Computed values

We ran r2SCAN molecular dynamics on the recoil ejection of AlCl from the surface of chlorinated α-Al2O3(0001), with 5.1 terminal Cl and 5.1 bridging OH per nm² (kick along the outward normal to the group fragment of 1 Al and 1 Cl as a whole, which has 3 Al-O bonds to the surface and whose Al lies 2.09 Å below the highest atom, 1.37 nm² cell at 0 K) (remark: not checked against measurements; a weaker kick already tears the group apart; it probably comes clear as an ion, and the cost of making it neutral is counted; the threshold for a recoil of one of its atoms alone could be quite different) and found that its threshold recoil energy is 20.1 eV and its threshold recoil energy divided by the unrelaxed removal energy is 1.83. We ran r2SCAN molecular dynamics on the recoil ejection of MgF2 from the surface of initially bare MgO(100), then modified (O replaced by 2 F: 0.7 per nm²) (kick along the outward normal to the group MgF2 as a whole with ligands that it shared with its neighbours, which has 4 Mg-O and 5 F-Mg bonds to the surface and whose Mg lies 1.41 Å below the highest atom, 1.41 nm² cell at 0 K) (remark: not checked against measurements; may be off, as the trajectory didn't conserve energy well; the threshold for a recoil of one of its atoms alone could be quite different) and found that its threshold recoil energy is 11.4 eV and its threshold recoil energy divided by the unrelaxed removal energy is 0.82. We ran r2SCAN molecular dynamics on the recoil ejection of MoO from the surface of Mo(110), with half a layer of O in threefold hollows (2×1), then modified (added F: 7.2 per nm²) (kick along the outward normal to the group MoO as a whole with ligands that it shared with its neighbours, which has 10 Mo-Mo, 1 Mo-F, 1 Mo-O and 2 O-Mo bonds to the surface and whose Mo lies 1.42 Å below the highest atom, 1.12 nm² cell at 0 K) (remark: this method missed its lab check on differences between elements' cohesive energies; it probably has to squeeze past another atom; the threshold for a recoil of one of its atoms alone could be quite different) and found that its recoil ejection threshold for Mo leaving as MoF is 14.9 eV. When the recoil ejection of Br from the surface of bare p(2×2) buckled-dimer (100) surface of germanium modified by adding 3.1 HBr per square nanometer (kick along the outward normal to the Br atom, which has 1 Br-Ge bond to the surface and is outermost, 1.28 nm² cell at 0 K) is calculated with r2SCAN molecular dynamics (remark: this method missed its lab check on differences between elements' cohesive energies), the threshold recoil energy is 3.83 eV and the threshold recoil energy divided by the unrelaxed removal energy is 1.17. We ran r2SCAN molecular dynamics on the recoil ejection of TiCl from the surface of initially bare TiN(100), then modified (added Cl: 5.6 per nm²) (kick along the outward normal to the group TiCl as a whole, which has 5 Ti-N bonds to the surface and whose Ti lies 2.25 Å below the highest atom, 0.71 nm² cell at 0 K) (remark: not checked against measurements; the threshold for a recoil of one of its atoms alone could be quite different) and found that its threshold recoil energy is 8.23 eV and its threshold recoil energy divided by the unrelaxed removal energy is 1.02. When the recoil ejection of NH from the surface of initially bare β-Si3N4(10-10), then modified (added HF: 0.8 per nm²) (kick along the outward normal to the group NH as a whole, which has 2 N-Si bonds to the surface and whose N lies 2.06 Å below the highest atom, 1.32 nm² cell at 0 K) is calculated with r2SCAN molecular dynamics (remark: not checked against measurements; the threshold for a recoil of one of its atoms alone could be quite different), the threshold recoil energy is 8.98 eV and the threshold recoil energy divided by the unrelaxed removal energy is 1.28. When the recoil ejection of HfCl2 from the surface of amorphous HfO2 with 6.7 OH per nm², then modified (added HCl: 5.0 per nm²) (kick along the outward normal to the group HfCl2 as a whole, which has 4 Hf-O and 1 Hf-Cl bonds to the surface and whose Hf lies 1.85 Å below the highest atom, 1.19 nm² cell at 0 K) is calculated with r2SCAN molecular dynamics (remark: not checked against measurements; may be off, as the trajectory didn't conserve energy well; may be lower, as a weaker kick's trajectory was cut short; a learned potential made the glass; the threshold for a recoil of one of its atoms alone could be quite different), the recoil ejection threshold for Hf leaving as HfCl3(OH) is 6.94 eV.